{"compound": "CuDyBaTe3", "space_group": "Cmcm, No. 63", "system": "(0 0 1) surface plane, outermost layer a half layer of BaCuTe, subsurface Te, from the bulk band edges", "method": "r2SCAN+rVV10", "remark": "4f levels left out", "EA [eV]": 3.65}
{"compound": "Heusler GaMnCo2", "system": "(1 1 0) surface plane, outermost layer GaMnCo2, subsurface GaMnCo2", "method": "DFT (r2SCAN)", "Mn magnetic moment (topmost sites, within atomic spheres) [Bohr magnetons]": 3.45, "Co magnetic moment (topmost sites, within atomic spheres) [Bohr magnetons]": 1.56}
{"compound": "Al0.933Ru0.067As", "space_group": "F-43m, No. 216", "system": "random substitutional alloy", "method": "hybrid DFT (HSE06)", "calculated bandgap [eV]": 0.93}
{"compound": "NdB4", "space_group": "P4/mbm", "system": "(221) surface, ending in 2 B over Nd and, on the other side, ending in Nd over 4 B", "method": "DFT (r2SCAN)", "mean surface energy γ [J m-2]": 1.97, "half the trace of the mean surface stress tensor (tensile positive) [N/m]": 0.8}
{"compound": "Li3AuS2", "space_group": "Ibam", "system": "(011) surface, ending in half a plane of Li over S, from the bulk band edges", "method": "DFT (r2SCAN)", "ionization energy [eV]": 5.21}
{"compound": "Zr8C5N3", "space_group": "R-3m, No. 166", "system": "(0001) surface plane, outermost layer CN (out of CN3), subsurface 4 Zr", "method": "DFT (r2SCAN)", "work function [eV]": 5.18}
{"compound": "wurtzite GaN", "space_group": "P63mc, No. 186", "system": "complex of a substitutional As impurity at the N site and a substitutional C impurity at the N site (AsN–CN)", "method": "DFT (r2SCAN)", "binding energy for As(N)• + C(N)• → (As(N)-C(N))•• (isolated defects minus complex) [eV]": 0.66, "binding energy for As(N)• + C(N)× → (As(N)-C(N))• (isolated defects minus complex) [eV]": 0.91, "binding energy for As(N)× + C(N)× → (As(N)-C(N))× (isolated defects minus complex) [eV]": 0.59, "binding energy for As(N)× + C(N)′ → (As(N)-C(N))′ (isolated defects minus complex) [eV]": 0.00}
{"compound": "CoBaO2", "space_group": "P3121, No. 152", "system": "(10-10) surface plane, outermost layer CoO, subsurface Ba", "method": "r2SCAN+U", "specific surface energy [J m-2]": 1.06}
{"compound": "GaInAg2Se4", "space_group": "I-4, No. 82", "system": "(1 0 1) surface plane, outermost layer Ag, subsurface Se, from the bulk band edges", "method": "hybrid DFT (HSE06)", "EA [eV]": 4.68}
{"compound": "SrBa2SeO6", "space_group": "Fm-3m, No. 225", "system": "H in an interstitial position (H(i))", "method": "r2SCAN with HSE06 band edges", "remark": "further charges may be stable", "charge-state transition level (+/−) referenced to the VBM [eV]": 3.09, "charge-state transition level (+/−) under the CBM [eV]": 1.48}
{"compound": "Sc2CaS4", "space_group": "Pnma, No. 62", "system": "Sc self-interstitial (Sc(i))", "method": "r2SCAN with HSE06 band edges", "remark": "further charges may be stable", "charge-state transition level (3+/2+) referenced to the VBM [eV]": 1.53, "charge-state transition level (3+/2+) under the CBM [eV]": 0.74, "charge-state transition level (2+/+) referenced to the VBM [eV]": 1.87, "charge-state transition level (2+/+) under the CBM [eV]": 0.40}
{"compound": "BeHg2Te3", "space_group": "Cmc21, No. 36", "system": "(1 1 0) surface plane, outermost layer Te, subsurface HgBeTe, from the bulk band edges", "method": "hybrid DFT (HSE06)", "ionization energy [eV]": 5.31}
{"compound": "InF3", "space_group": "R-3c, No. 167", "system": "In self-interstitial (In(i)), in the growth regime where the defect forms most readily", "method": "r2SCAN with HSE06 band edges", "remark": "further charges may be stable", "formation energy at the VBM for charge state +3 [eV]": -12.79, "formation energy at the VBM for charge state +2 [eV]": -8.64, "formation energy at the VBM for charge state +1 [eV]": -4.20}
{"compound": "ZnTiN2", "space_group": "Pna21", "system": "(100) surface, ending in ZnTiN2 over ZnTiN2, from the bulk band edges", "method": "hybrid DFT (HSE06)", "EA [eV]": 1.71}
{"compound": "Fe2BP3O12", "space_group": "P63/m, No. 176", "system": "(10-12) surface plane, outermost layer O, subsurface a half layer of O, a half layer of O, a half layer of O, P, P, Fe and 2 O", "method": "r2SCAN+U", "outward relaxation of surface O atoms relative to the slab center [Å]": 0.12}
{"compound": "BaP3", "space_group": "C2/m", "system": "N on P's site, site 8j at 0.08 0.27 0.71, in the growth that favours it most", "method": "r2SCAN+rVV10 with HSE06 band edges", "formation energy at the VBM for charge state +1 [eV]": 1.18, "formation energy at the VBM for charge state 0 [eV]": 1.35}
{"compound": "Sc5S6", "space_group": "C2/m, No. 12", "system": "dilute-limit Al incorporation", "method": "DFT (r2SCAN)", "remark": "it replaces Sc; with a chemical potential of -2.12 eV for the replaced atom", "ΔH_sol (elemental solute reference) [eV]": 1.02}
{"compound": "zinc-blende GaAs", "space_group": "F-43m, No. 216", "system": "substitutional Sb impurity at the As site (SbAs), in the growth regime where the defect forms most readily", "method": "r2SCAN with HSE06 band edges", "formation energy with the Fermi level at midgap [eV]": 0.25}
{"compound": "Sn2MnBa3O9", "space_group": "P-3m1, No. 164", "system": "(0001) surface plane, outermost layer a half layer of Mn, subsurface BaO3", "method": "r2SCAN+U", "outward relaxation of surface Mn atoms relative to the slab center [Å]": -0.48}
{"compound": "PdBa6P2", "space_group": "C2/m, No. 12", "method": "r2SCAN+rVV10", "exfoliation energy (E_exf) [meV/Å²]": 35.8, "E_exfoliation [meV/atom]": 222, "N(EF) of the monolayer [per eV per atom]": 0.86, "monolayer work function [eV]": 2.77, "monolayer total magnetic moment [μB per formula unit]": 1.68}
{"compound": "4H-SiC", "space_group": "P63mc, No. 186", "system": "substitutional K impurity at the C site (KC), 2b position, fractional coordinates 1/3, 2/3, 0.44", "method": "r2SCAN with HSE06 band edges", "remark": "further charges may be stable", "number of unpaired electrons in the +2 charge state": 1, "number of unpaired electrons in the +1 charge state": 2, "number of unpaired electrons in the -1 charge state": 2, "number of unpaired electrons in the -2 charge state": 1}
{"compound": "AsSe2", "space_group": "C2/m", "system": "(31-2) surface, ending in Se over Se and Se, from the bulk band edges", "method": "hybrid DFT (HSE06)", "EA [eV]": 4.04}
{"compound": "CdMg2SeS2", "space_group": "Cmc21, No. 36", "system": "substitutional F impurity at the S site (FS), in the growth regime where the defect forms most readily", "method": "r2SCAN+rVV10 with HSE06 band edges", "formation energy at the VBM for charge state +1 [eV]": -0.70, "formation energy at the VBM for charge state -1 [eV]": 4.59}
{"compound": "RuBaGe", "space_group": "P4/nmm, No. 129", "system": "(0 0 1) surface plane, outermost layer Ba, subsurface Ge", "method": "r2SCAN+rVV10", "specific surface energy [J m-2]": 0.24}